First-principles data

Formula & Symmetry & Case & Theory & Remark & Result \\
\hline
Lu₂Ru₂O₇ & Fd3̄m & nitrogen interstitial & DFT-r2SCAN & - & ΔV_rel(N_i) 10.9 Å^3; N-induced change in net cell magnetic moment (one atom added) 1.05 μ_B \\
Mg₂As₂O₇·2H₂O & P2₁/c & nitrogen interstitial & DFT-r2SCAN & with one O atom pushed out of its site & ΔV_rel(N_i) 17.7 Å^3 \\
AgSn₂Sb₃ & Cc & nitrogen interstitial & r²SCAN+rVV10 & - & ΔV_rel(N_i) -4.5 Å^3; N-induced change in net cell magnetic moment (one atom added) 0.00 μ_B \\
Ca2GdO3 & P-3m1 & interstitial N & DFT-r2SCAN & with one O atom pushed out of its site & ΔV_rel(N_i) 21.8 Å^3 \\
Zr₈C₄O₃ & C2/m & nitrogen interstitial & DFT-r2SCAN & with one O atom pushed out of its site & ΔV_rel(N_i) 0.2 Å^3 \\